Simulation summary

formula & space group & method & remark & net magnetic moment μ [μ_B/atom] \\
\hline
Zr$_{5}$W & P$\bar{6}$m2 & r²SCAN+rVV10 & - & 0.00 \\
Na7Sr8Mn8AgH48 & Cm & r2SCAN meta-GGA & the magnetic order is undecided & 0.22 \\
InTi$_{7}$Si$_{8}$O$_{28}$ & C2 & r²SCAN+U & the magnetic order is undecided & 0.02 \\
Ni$_{3}$Zn & I4/mmm & r2SCAN meta-GGA & - & 0.39 \\
BiCu$_{3}$S$_{4}$ & Pmn2$_{1}$ & r2SCAN meta-GGA & - & 0.00 \\
Bi(TeO$_{3}$)I & P2$_{1}$/c & HSE06+D3 & - & 0.00 \\
Nb$_{48}$FeSi$_{15}$ & P1 & r2SCAN meta-GGA & the magnetic order is undecided & 0.00 \\
LSO (lutetium oxyorthosilicate) & - & r2SCAN meta-GGA & - & 0.00 \\